DFT results

[r²SCAN] BaLaSn (I4/mmm): net spin moment = 0.00 μB per atom
[r²SCAN] Fe3Zn4 (P63/m): net spin moment = 1.12 μB per atom
[r2SCAN+rVV10] AcIr2In2 (I4/mmm): net spin moment = 0.00 μB per atom
[r²SCAN] LiTi2S4 (C2/m): net spin moment = 0.00 μB per atom
[r²SCAN] DyScS3 (Pnma) (remark: 4f moments left out): net spin moment = 0.00 μB per atom
[r²SCAN] Cd2SeS (P3m1): net spin moment = 0.00 μB per atom
[r²SCAN] Zr3VFe8 (R3m): net spin moment = 1.10 μB per atom
[r²SCAN] LaFeAl4 (Pmma): net spin moment = 0.00 μB per atom
[r²SCAN] NiSb2 (Pnnm): net spin moment = 0.00 μB per atom
[r²SCAN] Ag2MgSiTeS3 (Cm): net spin moment = 0.00 μB per atom
[HSE06] AgIn5S8 (F-43m): net spin moment = 0.00 μB per atom
[r²SCAN] Hf5CuPb3 (P6_3/mcm): net spin moment = 0.00 μB per atom
[r2SCAN+rVV10] La3HgO (Pm-3m): net spin moment = 0.00 μB per atom
[r2SCAN+rVV10] CsLaTe2 (R-3m): net spin moment = 0.00 μB per atom
[r²SCAN] Mn3FeRh2As3 (Amm2): net spin moment = 1.03 μB per atom
[HSE06] CaAl2Sb2O7 (R32): net spin moment = 0.00 μB per atom